Calculated properties

According to r²SCAN, a free-standing 0.22 nm thick (110) film of Al3 Os2 in I4/mmm, No. 139 (1 monolayer) (remark: magnetic here, unlike the bulk, perhaps spuriously) has a largest atomic moment, m_max of 1.10 μ_B, a min. on-site moment μ_min (negative if antiparallel to μ_max) of -0.01 μ_B and a signed sum of atomic magnetic moments in the 5-atom cell of 2.17 μ_B. According to RPBE on rescaled r2SCAN geometries, a free-standing 1.07 nm diameter [0001] nanowire of Ti in P63/mmc (24 atoms per repeat) (remark: functionals differ widely on its moments) has a largest atomic moment, m_max of 0.00 μ_B.